DFT results

At the r²SCAN+rVV10 level, the ligand transfer F* + Al(CH3)3 → CH3* + AlF(CH3)2, which hands CH3 to a top Si atom (originally bonded to 3 N and 1 F) on β-Si3N4(0001) with 6.0 F and 6.0 NH per nm² (1.50 nm² cell) shows a C-Si separation at the saddle point (bond formed in the reaction) of 2.07 Å, an Al-F separation at the saddle point (bond formed in the reaction) of 1.76 Å, an Al-C separation at the saddle point (bond broken in the reaction) of 2.22 Å, a F-Si separation at the saddle point (bond broken in the reaction) of 1.95 Å and a lower bound on the imaginary-mode wavenumber of the transition state of 118 cm-1.
At the r²SCAN+rVV10 level, the reaction C3H8(g) → CH(CH3)2* + H* (dissociative adsorption; CH(CH3)2 goes to the Si atom and H to the C atom) at an atom of a step's edge and the lower terrace's nearest (bare Si and bare C) on stepped (000-1) surface of 4H-SiC (bilayer step height), all other surface sites capped by H (2.62 nm² cell) shows a d(C–Si) at the TS (bond formed) of 2.46 Å, a d(H–C) at the TS (bond formed) of 1.74 Å, a TS bond length of the C–H bond that is cleaved of 1.34 Å and a lower bound on ν‡ (imaginary mode, absolute value) of 1141 cm-1.
According to r²SCAN+rVV10, the reaction C2H4(g) → C2H4* (addition to dangling bonds; one C atom bonds to each site) at the two atoms of one dimer (bare Si and bare Si) on otherwise Cl-passivated Si(001)-(2 × 1) surface (2.36 nm² cell) has a C-Si distance at the transition state (a bond that the reaction forms, shorter of two) of 2.10 Å and a C-Si distance at the transition state (a bond that the reaction forms, longer of two) of 2.92 Å.